Relaxed structures from a DFT study of these cases:
- In on Si's site with added H near the interface of SiO2 on Si(001) (model 3)
- In on Si's site near the interface of SiO2 on Si(001) (model 3)

They can include metastable forms and reference structures, such as a clean host or a free molecule. Learned potentials proposed many of the starting structures, and made any amorphous part.

A periodic cell (H6InO69Si132, charge -1), relaxed in r2SCAN:
208
Lattice="10.8886 0 0 0 10.8886 0 0.5359 0.1607 30.0152" pbc="T T T"
O 2.785 8.181 0.136
O 8.299 2.69 0.235
Si 4.36 4.093 0.641
Si 1.634 7.09 0.604
Si 3.904 9.304 0.613
Si 1.247 1.28 0.72
Si 7.414 7.362 0.745
Si 9.105 9.08 0.719
Si 7.221 1.557 0.773
Si 9.413 3.755 0.834
Si 2.777 5.394 1.844
Si 8.286 5.503 1.944
Si 5.541 8.188 1.93
Si 2.795 0.017 1.955
Si 5.637 2.75 2.049
Si 0.051 8.189 1.952
Si 8.264 10.821 2.079
Si 10.898 2.601 2.187
Si 4.178 6.741 3.25
Si 4.188 1.363 3.319
Si 1.449 4.072 3.322
Si 1.414 9.548 3.326
Si 6.945 4.147 3.376
Si 9.672 6.771 3.359
Si 6.803 9.544 3.396
Si 9.588 1.238 3.51
Si 2.801 8.129 4.617
Si 2.812 2.712 4.681
Si 8.239 2.712 4.737
Si 0.11 5.412 4.727
Si 5.508 5.434 4.7
Si 8.233 8.138 4.678
Si 0.1 10.814 4.803
Si 5.486 10.901 4.753
Si 4.12 9.487 6.045
Si 1.455 1.347 6.072
Si 6.865 1.37 6.095
Si 9.62 4.048 6.076
Si 4.166 4.057 6.065
Si 1.466 6.795 6.051
Si 6.866 6.79 6.052
Si 9.584 9.464 6.099
Si 10.964 2.681 7.431
Si 2.815 5.432 7.415
Si 8.214 5.4 7.397
Si 5.5 8.146 7.41
Si 10.96 8.11 7.434
Si 2.781 10.849 7.423
Si 8.234 10.871 7.429
Si 5.5 2.697 7.456
Si 1.446 4.054 8.743
Si 4.144 1.303 8.791
Si 9.599 1.327 8.811
Si 6.873 4.053 8.803
Si 9.564 6.748 8.755
Si 4.162 6.786 8.806
Si 1.416 9.499 8.792
Si 6.85 9.515 8.767
Si 2.789 2.694 10.108
Si 10.921 5.365 10.066
Si 8.202 8.133 10.093
Si 8.214 2.672 10.171
Si 5.525 5.42 10.167
Si 2.784 8.155 10.16
Si 5.491 10.833 10.164
Si 10.953 10.844 10.175
Si 1.344 6.757 11.395
Si 1.465 1.334 11.495
Si 6.812 1.319 11.531
Si 4.145 4.029 11.482
Si 9.607 4.042 11.488
Si 6.896 6.794 11.516
Si 9.537 9.466 11.484
Si 4.153 9.484 11.583
Si 2.69 5.399 12.707
Si 10.939 2.637 12.832
Si 8.321 5.476 12.81
Si 10.898 8.081 12.807
Si 5.471 2.693 12.893
Si 5.508 8.073 12.948
Si 8.134 10.766 12.857
Si 2.827 10.922 12.926
Si 1.379 9.47 14.04
Si 9.58 1.189 14.115
Si 1.429 4.028 14.131
Si 3.962 6.729 14.14
Si 4.208 1.381 14.347
Si 9.601 6.761 14.265
In 6.966 4.103 14.432
Si 6.823 9.451 14.364
Si 2.718 8.232 15.414
Si 10.92 10.706 15.419
Si 3.095 3.089 15.549
Si 11.018 5.386 15.542
Si 8.499 2.501 15.67
Si 8.242 8.068 15.695
Si 5.599 10.944 15.78
Si 4.044 5.216 15.943
O 1.112 0.837 16.126
Si 6.15 5.139 16.62
Si 10.22 3.591 16.803
Si 1.683 6.654 16.782
Si 4.061 9.503 16.847
Si 9.468 9.607 16.925
Si 7.424 1.047 17.123
O 2.521 2.674 17.077
O 2.954 5.685 17.113
Si 1.017 2.039 17.212
O 8.384 10.673 17.538
Si 7.134 7.028 17.552
O 6.01 3.93 17.744
H 3.156 10.313 17.719
H 9.828 3.994 18.166
O 1.202 7.192 18.24
O 10.084 8.887 18.271
Si 5.449 8.434 18.396
O 0.603 1.282 18.601
O 7.184 1.809 18.575
Si 6.779 3.325 18.999
Si 10.801 7.669 19.059
O 5.955 9.809 19.185
O 9.834 6.382 19.257
O 7.977 4.368 19.395
Si 8.264 5.987 19.416
O 4.754 7.51 19.576
Si 11.047 1.295 20.147
O 5.779 3.24 20.257
O 9.443 1.17 20.442
O 0.406 8.226 20.498
O 4.75 0.831 20.7
O 0.658 2.701 20.736
Si 5.71 10.421 20.661
O 7.889 6.443 20.943
O 0.832 10.875 20.856
O 3.264 2.962 21.003
Si 4.753 2.386 21.15
Si 4.606 7.712 21.172
O 7.132 10.877 21.258
O 1.661 5.034 21.399
Si 11.071 9.511 21.447
Si 8.68 0.251 21.549
O 5.004 9.245 21.544
Si 1.82 3.412 21.582
O 3.084 7.354 21.585
O 9.468 9.726 21.613
O 5.548 6.7 22.004
Si 7.038 6.164 22.285
Si 2.374 6.126 22.35
O 5.277 2.547 22.682
O 7.026 4.589 22.694
O 0.832 9.223 22.896
O 8.767 0.964 22.998
O 1.57 2.911 23.096
O 3.507 5.271 23.136
O 1.363 6.709 23.463
O 7.615 7.016 23.535
Si 6.229 3.49 23.587
H 2.032 3.321 23.834
Si 0.669 8.061 24.003
O 10.014 7.722 24.247
O 7.218 2.526 24.426
Si 8.12 1.182 24.452
O 5.337 4.3 24.674
Si 3.946 5.108 24.668
Si 8.598 7.229 24.791
O 7.238 10.763 24.89
O 2.75 4.221 25.323
O 4.092 6.555 25.357
O 1.319 8.547 25.386
O 9.343 1.417 25.484
O 8.739 5.805 25.565
O 5.5 8.799 25.715
O 8.041 8.383 25.792
H 2.795 10.564 25.821
Si 6.928 9.555 25.936
O 0.752 2.684 26.136
Si 4.589 7.655 26.435
Si 2.153 9.412 26.464
Si 10.159 2.209 26.622
Si 2.022 3.561 26.605
O 9.352 3.573 26.991
Si 8.96 5.149 27.026
O 3.301 8.411 27.063
O 3.095 2.598 27.326
O 5.249 4.156 27.426
O 6.922 10.213 27.418
O 1.61 4.767 27.586
O 5.433 6.833 27.558
O 1.145 9.953 27.612
O 5.348 1.445 27.735
O 10.157 5.998 27.741
O 10.356 1.156 27.845
O 7.588 5.296 27.857
Si 4.538 2.813 28.014
Si 6.008 5.425 28.122
Si 6.124 0.231 28.491
Si 0.568 5.499 28.576
Si 11.011 10.747 28.582
O 9.892 9.714 29.153
O 1.364 6.71 29.283
H 7.657 7.293 29.326
O 5.072 10.175 29.284
O 7.181 0.925 29.482
O 4.37 3.099 29.598
O 10.921 4.408 29.63
H 2.295 2.362 29.718
O 5.735 5.334 29.722
O 0.882 0.335 29.92

A periodic cell (H6InO69Si132, charge -1), relaxed in HSE06:
208
Lattice="10.8886 0 0 0 10.8886 0 0.5359 0.1607 30.0152" pbc="T T T"
O 2.825 8.179 0.168
O 8.323 2.701 0.265
Si 4.404 4.114 0.645
Si 1.669 7.091 0.623
Si 3.942 9.302 0.643
Si 1.295 1.274 0.729
Si 7.252 1.558 0.785
Si 9.439 3.768 0.849
Si 7.466 7.376 0.792
Si 9.153 9.099 0.759
Si 2.831 5.41 1.868
Si 2.832 0.017 1.981
Si 8.333 5.513 1.982
Si 0.098 8.197 1.977
Si 5.587 8.202 1.959
Si 5.674 2.763 2.057
Si 8.303 10.839 2.106
Si 0.054 2.61 2.183
Si 4.23 1.375 3.333
Si 1.498 4.078 3.332
Si 4.232 6.757 3.277
Si 6.986 4.155 3.395
Si 9.724 6.782 3.386
Si 1.461 9.554 3.355
Si 6.849 9.559 3.419
Si 9.637 1.259 3.524
Si 2.857 8.144 4.641
Si 2.862 2.726 4.698
Si 0.17 5.424 4.743
Si 5.569 5.455 4.722
Si 8.286 8.157 4.694
Si 5.535 0.034 4.769
Si 8.293 2.733 4.753
Si 0.15 10.835 4.817
Si 1.507 1.362 6.091
Si 6.919 1.391 6.105
Si 4.221 4.082 6.073
Si 9.678 4.066 6.093
Si 1.528 6.806 6.069
Si 6.937 6.806 6.079
Si 4.177 9.508 6.063
Si 9.637 9.486 6.111
Si 2.876 5.446 7.435
Si 8.303 5.43 7.43
Si 0.135 8.134 7.437
Si 5.56 8.164 7.422
Si 2.841 10.871 7.441
Si 8.29 10.897 7.436
Si 0.132 2.702 7.45
Si 5.568 2.738 7.456
Si 9.652 1.35 8.824
Si 4.2 1.36 8.78
Si 1.507 4.069 8.768
Si 6.948 4.083 8.812
Si 4.226 6.803 8.819
Si 9.673 6.774 8.793
Si 1.475 9.511 8.803
Si 6.911 9.538 8.768
Si 2.848 2.718 10.138
Si 11.05 5.406 10.129
Si 8.282 8.162 10.087
Si 5.549 10.893 10.123
Si 8.292 2.717 10.189
Si 5.596 5.44 10.174
Si 2.843 8.165 10.173
Si 11.014 10.864 10.175
Si 1.515 1.341 11.512
Si 6.865 1.355 11.505
Si 4.219 4.058 11.502
Si 9.7 4.088 11.513
Si 1.506 6.751 11.518
Si 6.976 6.826 11.496
Si 9.62 9.481 11.486
Si 4.189 9.571 11.516
Si 8.376 5.499 12.823
Si 10.964 8.078 12.825
Si 5.58 8.204 12.806
Si 8.214 10.834 12.8
Si 5.49 2.675 12.883
Si 11.056 2.698 12.853
Si 2.921 5.432 12.893
Si 2.829 10.888 12.946
Si 9.617 1.281 14.069
Si 1.415 9.415 14.128
Si 1.57 4.034 14.225
Si 4.258 6.911 14.219
Si 6.888 9.51 14.242
Si 4.193 1.37 14.33
Si 9.664 6.777 14.292
In 6.931 4.144 14.399
Si 10.874 10.727 15.382
Si 2.792 8.168 15.523
Si 8.489 2.581 15.621
Si 11.091 5.372 15.565
Si 8.258 8.164 15.619
Si 3.098 2.961 15.724
Si 5.6 10.909 15.651
Si 5.687 5.893 15.764
O 1.048 0.851 16.108
Si 10.191 3.62 16.818
Si 7.307 1.11 16.946
Si 4.187 4.656 16.886
Si 1.763 6.534 16.887
Si 4.014 9.634 16.859
Si 9.384 9.722 16.895
Si 0.897 1.993 17.241
O 2.437 2.516 17.216
Si 6.904 7.201 17.302
O 2.909 5.524 17.47
O 8.293 10.798 17.496
H 3.111 10.572 17.58
O 4.992 3.988 18.143
O 6.749 1.982 18.22
H 9.785 4.02 18.18
O 1.055 7.188 18.201
O 9.991 8.963 18.218
Si 5.383 8.595 18.4
O 0.376 1.224 18.575
Si 6.3 3.395 18.86
O 7.537 4.456 18.89
Si 10.605 7.657 18.946
O 9.548 6.421 18.967
Si 7.967 6.018 19.12
O 5.939 9.886 19.269
O 4.771 7.57 19.551
Si 10.937 1.237 20.144
O 5.845 3.115 20.378
O 11.029 8.12 20.443
O 9.344 1.179 20.504
O 0.665 2.599 20.725
O 7.714 6.3 20.722
O 4.637 0.803 20.823
Si 5.636 10.431 20.756
O 0.697 10.768 20.763
O 3.257 2.99 21.026
Si 4.716 2.363 21.237
Si 4.578 7.694 21.152
O 1.59 4.973 21.44
Si 10.919 9.428 21.38
O 7.034 10.921 21.382
O 3.058 7.271 21.507
Si 8.598 0.257 21.616
Si 1.786 3.354 21.591
O 4.932 9.22 21.584
O 9.34 9.71 21.631
O 5.537 6.71 21.998
Si 7.024 6.117 22.172
Si 2.345 6.085 22.336
O 6.983 4.567 22.658
O 5.206 2.547 22.773
O 0.761 9.161 22.787
O 8.759 0.951 23.062
O 1.548 2.832 23.098
O 3.486 5.259 23.134
O 7.755 6.955 23.356
O 1.366 6.709 23.452
Si 6.205 3.505 23.606
H 1.998 3.256 23.832
Si 0.677 8.071 23.966
O 10.046 7.733 24.309
O 7.212 2.557 24.44
Si 8.097 1.206 24.5
O 5.339 4.349 24.685
Si 3.928 5.118 24.666
Si 8.596 7.214 24.71
O 7.191 10.806 24.934
O 2.747 4.216 25.327
O 4.061 6.566 25.349
O 1.384 8.65 25.279
O 9.321 1.442 25.528
O 8.723 5.817 25.537
O 7.954 8.367 25.661
O 5.445 8.823 25.742
Si 6.888 9.556 25.928
H 2.854 10.613 25.895
O 0.765 2.685 26.174
Si 4.551 7.654 26.44
Si 2.159 9.445 26.448
Si 10.161 2.23 26.649
Si 2.04 3.565 26.623
O 9.365 3.607 26.991
Si 8.977 5.185 27.004
O 3.253 8.395 27.064
O 3.132 2.619 27.337
O 5.315 4.137 27.436
O 6.927 10.181 27.429
O 5.404 6.821 27.547
O 1.631 4.769 27.605
O 1.101 9.956 27.562
O 10.193 6.018 27.706
O 5.369 1.435 27.769
O 7.613 5.359 27.843
O 10.354 1.176 27.87
Si 4.576 2.816 28.029
Si 6.031 5.436 28.116
Si 6.157 0.22 28.509
Si 0.582 5.515 28.576
Si 11.027 10.762 28.581
O 9.927 9.736 29.195
O 1.388 6.704 29.311
O 5.113 10.174 29.321
H 7.717 7.295 29.375
O 7.219 0.918 29.494
O 4.403 3.125 29.607
O 10.907 4.439 29.627
O 5.77 5.349 29.717
H 2.378 2.365 29.757
O 0.958 0.345 29.883

A periodic cell (H6InO69Si132, net moment 1 μB), relaxed in HSE06:
208
Lattice="10.8886 0 0 0 10.8886 0 0.5359 0.1607 30.0152" pbc="T T T"
O 2.83 8.178 0.171
O 8.328 2.701 0.267
Si 4.408 4.113 0.638
Si 1.673 7.09 0.618
Si 3.946 9.302 0.64
Si 1.298 1.27 0.724
Si 7.257 1.558 0.78
Si 9.445 3.767 0.845
Si 7.47 7.372 0.786
Si 9.156 9.096 0.753
Si 2.836 5.409 1.863
Si 2.836 0.016 1.977
Si 8.337 5.511 1.978
Si 0.102 8.197 1.972
Si 5.592 8.199 1.954
Si 5.678 2.762 2.052
Si 8.308 10.837 2.1
Si 0.061 2.609 2.179
Si 4.235 1.373 3.326
Si 1.503 4.078 3.326
Si 4.237 6.755 3.27
Si 1.465 9.553 3.349
Si 6.99 4.154 3.389
Si 9.728 6.781 3.38
Si 6.854 9.557 3.413
Si 9.643 1.257 3.516
Si 2.862 8.142 4.633
Si 2.867 2.725 4.691
Si 8.298 2.731 4.744
Si 0.176 5.423 4.736
Si 5.573 5.453 4.715
Si 8.292 8.156 4.688
Si 5.54 0.032 4.762
Si 0.154 10.834 4.81
Si 1.512 1.361 6.082
Si 6.925 1.389 6.095
Si 4.227 4.08 6.064
Si 9.684 4.064 6.084
Si 1.534 6.805 6.06
Si 6.942 6.803 6.069
Si 4.182 9.505 6.054
Si 9.642 9.485 6.103
Si 0.138 2.701 7.442
Si 5.573 2.735 7.447
Si 2.882 5.444 7.427
Si 8.308 5.428 7.42
Si 0.143 8.134 7.428
Si 5.565 8.16 7.413
Si 2.845 10.868 7.432
Si 8.295 10.896 7.428
Si 9.657 1.349 8.814
Si 4.206 1.356 8.767
Si 1.514 4.068 8.758
Si 6.953 4.081 8.8
Si 4.231 6.801 8.81
Si 9.68 6.773 8.779
Si 1.481 9.509 8.795
Si 6.916 9.534 8.755
Si 2.857 2.714 10.127
Si 11.057 5.408 10.118
Si 8.29 8.16 10.075
Si 5.551 10.884 10.111
Si 8.296 2.716 10.182
Si 5.604 5.437 10.168
Si 2.849 8.162 10.168
Si 11.019 10.864 10.167
Si 1.521 1.341 11.498
Si 6.868 1.348 11.487
Si 4.226 4.055 11.49
Si 9.705 4.09 11.496
Si 1.51 6.75 11.51
Si 6.98 6.828 11.483
Si 9.626 9.478 11.473
Si 4.194 9.568 11.51
Si 11.072 2.711 12.843
Si 8.397 5.512 12.822
Si 10.968 8.079 12.822
Si 5.591 8.204 12.807
Si 8.209 10.819 12.792
Si 5.486 2.649 12.877
Si 2.919 5.42 12.884
Si 2.838 10.896 12.94
Si 9.601 1.308 14.022
Si 1.422 9.427 14.108
Si 1.573 4.037 14.233
Si 4.268 6.889 14.192
Si 4.188 1.366 14.341
In 6.912 4.161 14.344
Si 9.671 6.79 14.299
Si 6.891 9.508 14.253
Si 10.856 10.735 15.399
Si 2.797 8.159 15.536
Si 8.503 2.553 15.65
Si 11.093 5.38 15.567
Si 8.258 8.164 15.631
Si 3.091 2.959 15.735
Si 5.589 10.9 15.655
Si 5.678 5.898 15.814
O 1.022 0.879 16.09
Si 10.18 3.645 16.83
Si 4.173 4.642 16.921
Si 1.754 6.533 16.904
Si 4.01 9.632 16.869
Si 9.368 9.723 16.917
Si 7.272 1.098 16.968
O 2.416 2.52 17.222
Si 0.879 1.997 17.253
Si 6.912 7.211 17.326
O 2.898 5.521 17.485
O 8.276 10.801 17.505
H 3.088 10.571 17.564
O 6.735 1.993 18.222
O 4.978 3.985 18.174
H 9.763 4.034 18.19
O 1.047 7.201 18.204
O 9.986 8.97 18.229
Si 5.372 8.601 18.422
O 0.345 1.216 18.566
Si 6.293 3.398 18.889
O 7.528 4.462 18.892
O 9.544 6.427 18.969
Si 10.601 7.664 18.966
Si 7.968 6.018 19.149
O 5.925 9.898 19.272
O 4.766 7.568 19.555
Si 10.936 1.238 20.149
O 5.855 3.106 20.402
O 9.347 1.187 20.515
O 11.026 8.127 20.454
O 0.684 2.604 20.694
O 7.721 6.295 20.742
O 4.637 0.802 20.84
Si 5.637 10.431 20.773
O 0.705 10.77 20.756
O 3.265 2.995 21.03
Si 4.573 7.688 21.163
Si 4.716 2.361 21.263
O 1.59 4.977 21.431
Si 10.929 9.438 21.396
O 7.043 10.915 21.376
O 3.051 7.272 21.507
Si 8.601 0.265 21.633
Si 1.788 3.359 21.586
O 4.94 9.212 21.589
O 9.352 9.723 21.649
O 5.532 6.694 21.99
Si 7.019 6.109 22.193
Si 2.339 6.085 22.339
O 6.982 4.558 22.668
O 5.205 2.542 22.794
O 0.783 9.169 22.794
O 8.748 0.97 23.07
O 1.533 2.83 23.086
O 3.48 5.261 23.135
O 1.354 6.709 23.448
O 7.734 6.957 23.373
Si 6.203 3.504 23.628
H 1.974 3.247 23.83
Si 0.673 8.073 23.969
O 10.032 7.749 24.278
Si 8.092 1.208 24.516
O 7.205 2.559 24.466
O 5.334 4.359 24.692
Si 3.918 5.12 24.671
Si 8.596 7.218 24.715
O 7.19 10.801 24.934
O 2.739 4.21 25.321
O 1.368 8.634 25.294
O 4.046 6.569 25.352
O 9.319 1.436 25.54
O 8.743 5.821 25.534
O 7.96 8.367 25.672
O 5.447 8.817 25.741
Si 6.887 9.553 25.931
H 2.842 10.606 25.872
O 0.762 2.681 26.175
Si 4.546 7.656 26.442
Si 2.154 9.445 26.446
Si 2.038 3.561 26.622
Si 10.159 2.231 26.657
O 9.365 3.609 26.996
Si 8.981 5.188 27.004
O 3.253 8.404 27.067
O 3.132 2.618 27.336
O 5.316 4.136 27.437
O 6.927 10.18 27.43
O 5.395 6.819 27.549
O 1.632 4.769 27.601
O 1.105 9.966 27.564
O 10.193 6.02 27.715
O 5.37 1.435 27.77
O 7.611 5.368 27.833
O 10.354 1.182 27.883
Si 4.575 2.815 28.027
Si 6.03 5.437 28.111
Si 6.158 0.22 28.508
Si 0.587 5.515 28.574
Si 11.027 10.764 28.583
O 9.928 9.733 29.192
O 1.394 6.703 29.309
O 5.117 10.176 29.324
H 7.721 7.289 29.37
O 7.223 0.917 29.493
O 4.402 3.124 29.607
O 10.917 4.439 29.63
H 2.38 2.358 29.749
O 5.778 5.348 29.716
O 0.951 0.338 29.895

A periodic cell (H6InO69Si132, charge +1), relaxed in HSE06:
208
Lattice="10.8886 0 0 0 10.8886 0 0.5359 0.1607 30.0152" pbc="T T T"
O 2.829 8.178 0.172
O 8.331 2.698 0.267
Si 4.405 4.111 0.624
Si 1.672 7.089 0.604
Si 3.947 9.302 0.628
Si 1.295 1.263 0.708
Si 9.152 9.093 0.738
Si 7.257 1.555 0.766
Si 9.448 3.766 0.835
Si 7.466 7.369 0.772
Si 2.835 5.408 1.858
Si 5.593 8.197 1.947
Si 2.837 0.016 1.97
Si 5.677 2.761 2.044
Si 8.335 5.511 1.971
Si 0.099 8.197 1.964
Si 8.309 10.834 2.094
Si 0.068 2.608 2.171
Si 4.237 1.372 3.315
Si 1.505 4.077 3.317
Si 4.236 6.754 3.258
Si 1.465 9.552 3.335
Si 6.99 4.15 3.377
Si 9.729 6.779 3.369
Si 6.855 9.554 3.403
Si 9.644 1.258 3.502
Si 2.863 8.141 4.628
Si 2.869 2.723 4.687
Si 8.299 2.73 4.739
Si 0.177 5.423 4.731
Si 5.574 5.453 4.709
Si 8.294 8.155 4.684
Si 5.541 0.031 4.757
Si 0.156 10.832 4.804
Si 4.183 9.504 6.044
Si 1.512 1.359 6.072
Si 6.927 1.386 6.086
Si 4.229 4.08 6.054
Si 9.686 4.063 6.074
Si 1.535 6.804 6.051
Si 6.943 6.802 6.06
Si 9.645 9.484 6.094
Si 0.14 2.7 7.441
Si 5.575 2.733 7.444
Si 2.884 5.443 7.426
Si 8.31 5.427 7.417
Si 0.147 8.133 7.427
Si 5.566 8.159 7.411
Si 2.847 10.866 7.43
Si 8.297 10.894 7.428
Si 6.917 9.532 8.749
Si 9.659 1.348 8.807
Si 4.206 1.356 8.76
Si 1.517 4.067 8.752
Si 6.954 4.08 8.792
Si 4.232 6.801 8.803
Si 9.681 6.773 8.771
Si 1.484 9.509 8.79
Si 2.861 2.714 10.13
Si 11.057 5.408 10.119
Si 8.292 8.158 10.076
Si 5.553 10.882 10.112
Si 8.296 2.716 10.185
Si 5.607 5.436 10.171
Si 2.851 8.161 10.173
Si 11.021 10.864 10.171
Si 1.522 1.343 11.495
Si 6.865 1.351 11.483
Si 4.228 4.057 11.488
Si 9.703 4.093 11.492
Si 1.51 6.75 11.507
Si 6.979 6.83 11.48
Si 9.626 9.478 11.471
Si 4.194 9.57 11.508
Si 8.397 5.513 12.835
Si 10.968 8.079 12.829
Si 5.593 8.207 12.816
Si 8.206 10.816 12.798
Si 5.487 2.647 12.889
Si 11.075 2.714 12.85
Si 2.916 5.416 12.888
Si 2.841 10.9 12.946
Si 9.59 1.323 14.01
Si 1.424 9.432 14.102
Si 1.572 4.038 14.24
Si 4.265 6.885 14.183
In 6.913 4.159 14.348
Si 9.672 6.792 14.309
Si 6.891 9.509 14.264
Si 4.187 1.365 14.35
Si 10.848 10.737 15.409
Si 11.092 5.379 15.578
Si 2.796 8.156 15.55
Si 8.259 8.165 15.641
Si 8.507 2.543 15.67
Si 3.09 2.958 15.744
Si 5.584 10.896 15.667
Si 5.674 5.908 15.83
O 1.012 0.893 16.077
Si 10.176 3.65 16.844
Si 4.172 4.639 16.934
Si 1.75 6.529 16.92
Si 4.006 9.63 16.881
Si 9.365 9.722 16.934
Si 7.262 1.092 16.986
O 2.41 2.52 17.225
Si 0.875 1.992 17.263
Si 6.914 7.214 17.336
O 2.897 5.518 17.491
O 8.27 10.797 17.514
H 3.075 10.571 17.562
O 6.732 1.994 18.232
O 4.982 3.982 18.178
H 9.764 4.034 18.206
O 1.045 7.2 18.215
O 9.992 8.969 18.234
Si 5.369 8.603 18.44
O 0.339 1.198 18.561
Si 6.295 3.399 18.903
O 7.531 4.462 18.884
O 9.542 6.429 18.969
Si 10.601 7.664 18.982
Si 7.969 6.015 19.16
O 5.919 9.907 19.272
O 4.777 7.565 19.567
Si 10.939 1.237 20.153
O 5.857 3.115 20.413
O 9.35 1.19 20.514
O 11.024 8.13 20.465
O 0.693 2.611 20.668
O 7.71 6.294 20.742
O 4.638 0.812 20.84
Si 5.636 10.441 20.78
O 0.707 10.771 20.761
O 3.267 3.005 21.031
Si 4.576 7.692 21.179
Si 4.715 2.369 21.274
O 1.589 4.982 21.427
Si 10.928 9.443 21.409
O 7.045 10.924 21.372
O 3.054 7.275 21.509
Si 8.602 0.273 21.637
Si 1.787 3.364 21.579
O 4.939 9.22 21.59
O 9.351 9.729 21.653
O 5.538 6.707 22.011
Si 7.023 6.113 22.204
Si 2.339 6.087 22.341
O 6.983 4.562 22.676
O 5.205 2.547 22.803
O 0.779 9.172 22.805
O 8.747 0.981 23.07
O 1.518 2.824 23.071
O 3.482 5.26 23.132
O 7.762 6.963 23.365
O 1.357 6.711 23.45
Si 6.204 3.509 23.638
H 1.956 3.233 23.822
Si 0.683 8.075 23.982
O 10.049 7.747 24.315
Si 8.088 1.209 24.518
O 7.205 2.563 24.476
O 5.335 4.368 24.698
Si 3.915 5.121 24.669
Si 8.604 7.218 24.722
O 7.186 10.8 24.926
O 2.738 4.204 25.314
O 1.395 8.642 25.294
O 4.033 6.568 25.357
O 9.313 1.427 25.548
O 8.729 5.815 25.537
O 7.956 8.365 25.671
O 5.444 8.815 25.728
Si 6.884 9.551 25.92
H 2.857 10.618 25.893
O 0.76 2.676 26.166
Si 4.547 7.655 26.437
Si 2.17 9.45 26.453
Si 2.035 3.557 26.612
Si 10.16 2.227 26.654
O 9.369 3.606 26.999
Si 8.977 5.182 27.003
O 3.265 8.408 27.08
O 3.127 2.615 27.334
O 5.309 4.137 27.436
O 6.923 10.176 27.423
O 5.407 6.821 27.541
O 1.63 4.765 27.595
O 1.113 9.961 27.573
O 10.189 6.019 27.713
O 5.37 1.437 27.766
O 7.613 5.354 27.846
O 10.361 1.184 27.887
Si 4.57 2.814 28.019
Si 6.031 5.436 28.104
Si 6.157 0.22 28.495
Si 0.586 5.514 28.561
Si 11.027 10.76 28.577
O 9.922 9.729 29.183
O 1.394 6.703 29.301
O 5.116 10.18 29.32
H 7.71 7.287 29.359
O 7.223 0.913 29.487
O 4.396 3.12 29.604
O 10.923 4.444 29.631
H 2.372 2.343 29.723
O 5.77 5.351 29.712
O 0.937 0.324 29.908
